Computed values

MgBeSn2P2As2 in P1, +2% biaxial strain in the (001) plane
functional: HSE
longest distance from Be to its first shell of neighbours: 2.336 Å
strain normal to the (001) plane: -1.868 %